DFT results

bare Co(0001), O atom (bonded to N, and to Co of the surface) of intact adsorbed N2O, coverage 1.19 per nm² by RPBE ΔSCF on r2SCAN+rVV10 geometries (remark: at best metastable, as a reacted form is lower) → E$_{B}$(O 1s) (E$_{F}$ = 0, calibrated to one experimental line) 530.18 eV
bare Pt(111) surface, O atom (in CO; bonded to C; one of 2 alike) of the adsorbed product of the step Co(C5H5)(CO)* → Co(C5H5)* + CO* (earlier: CoCp(CO)2 dissociates at its bond to CO), 0.94 nm⁻² coverage by r2SCAN ΔSCF on r2SCAN+rVV10 geometries (remark: its lab check passed, but had no case like this; the program warned about the relaxation's electronic state; the product may have lower forms) → E$_{B}$(O 1s) (E$_{F}$ = 0, calibrated to one experimental line) 530.38 eV
clean amorphous HfO$_{2}$, surface O atom (bonded to H and 2 Hf; 0.4 Å below the adsorbate-free surface's top heavy atom) beside reacted MeOH (split into CH3O (on Hf) and H (on O)), 0.84 nm⁻² coverage by PBEsol ΔSCF on r2SCAN+rVV10 geometries (remark: its lab check passed, but had no case like this; one small patch, and a learned potential made the glass; other products may be lower) → binding energy E$_{b}$ of the oxygen 1s level with respect to the vacuum level of the surface without adsorbates (calibrated to one measured line) 537.30 eV, O 1s relative binding energy (substrate line set to zero) 1.53 eV
clean Ge(100)-p(2×2) surface with asymmetric dimers, O atom (in MoO2; bonded to Mo, and to Ge of the surface) of the adsorbed product of the step MoO2Cl* → MoO2* + Cl* (earlier: MoO2Cl2 dissociates at its bond to Cl), 0.78 nm⁻² coverage by PBEsol ΔSCF on r2SCAN+rVV10 geometries (remark: its lab check passed, but had no case like this; the product may have lower forms) → binding energy E$_{b}$ of the oxygen 1s level with respect to the vacuum level of the surface without adsorbates (calibrated to one measured line) 534.89 eV